At the LAK level, Ta5Cr4 intermetallic (I4/mmm) (biaxially strained by -1% in the (110) plane) shows a calculated electronic band gap of 0.0 eV.

According to PET-OMat-S (machine-learned potential), Nb5Ag2 (I4/mmm) has a single-crystal elastic constant C44 of 15.33 GPa, an isotropic Poisson ratio (VRH) of 0.414, a v_L (polycrystal) of 4.420 km/s, a transverse elastic wave velocity in the polycrystal of 1.694 km/s and a θ_D from elastic constants of 217.4 K.

According to BLYP, gold rhodium oxide (AuRhO2) (R-3m) (sheared by +5.4% between the [1-100] and [0001] axes) has an E_strained − E_unstrained of 3.435 meV atom⁻¹ and a shear stress of 1.489 GPa.

At the r2SCAN+SOC level, magnesium zinc silicide (MgZnSi) (P6_3/mmc) shows a formation energy from the elements of 0.0 eV/atom.

At the HISS level, manganese copper oxide (Mn7CuO8) (P4/mmm) (remark: not the ground state) shows a calculated electronic band gap of 0.0 eV.

According to LDA, ZnSe (P42/mnm) (+1.5% biaxial strain in the (100) plane) has a calculated electronic band gap of 1.0 eV. In experiments on unstrained ZnSe (F-43m), the band gap is 2.71 eV (298 K).

According to r2SCAN+rVV10, LaRhAuGa2 intermetallic (P4/nmm) has a formation energy from the elements of -0.8 eV/atom.

At the rMS-RPBEl level, ZrIr7 intermetallic (Fm-3m) (-2% [110] uniaxial strain) shows a calculated electronic band gap of 0.0 eV.

At the GGA-PBEsol level, Mg4La4CdHg3In4 (P-43m) (on the lattice of Mg4La4Zn3CdIn4) (remark: doubtful: differences from other cells or methods may come from unequal k-meshes, smearings or other settings) shows a modulus of rigidity (Hill average) of 17.97 GPa, a Hill-averaged Young's modulus of 49.57 GPa, a single-crystal elastic constant C11 of 84.06 GPa, a single-crystal elastic constant C12 of 60.88 GPa and a single-crystal elastic constant C44 of 24.10 GPa.

According to GGA-PBEsol, Zr6CuBi2 (P-62m) has a calculated electronic band gap of 0.0 eV.

According to optPBE-vdW, CuAlF6 (P3) has a D(E) averaged from about 0.4 eV below to about 0.4 eV above E_F of 0.201 states/eV per atom, a spin polarization near E_F of -6.18 % and a largest atomic spin magnetic moment of 1.119 Bohr magnetons.

According to r²SCAN, Cu5Sn (Cmmm) (at 12 GPa) has a volume of 12 A^3/atom.

At the optB86b-vdW level, Ca2Ag2CuNi7 intermetallic (Pm) (remark: doubtful: it includes the strain energy of another functional's geometry) shows a formation energy from the elements of -0.1 eV/atom.

At the LDA level, ZnPb3SeTe3 (P3m1) shows a photon energy at which the absorption coefficient reaches 10 μm⁻¹ of 1.458 eV, a reflectance at 589 nm of 37.81 %, an optical constant n at 589 nm of 3.861, an imaginary part of the refractive index at 589 nm of 1.098, an optical constant n at 193 nm of 0.962 and an imaginary part of the refractive index at 193 nm of 1.923.

According to WC, AuAl8 (I4/mmm) has a calculated electronic band gap of 0.0 eV.

At the r²SCAN level, tungsten molybdenum chromium carbide (W2Mo2CrC5) (Amm2) (biaxially strained by -3% in the (001) plane) shows a D(E) averaged from about 0.2 eV below to about 0.2 eV above E_F of 0.186 states/eV per atom and an average in-plane stress (tensile positive) of -28.37 GPa.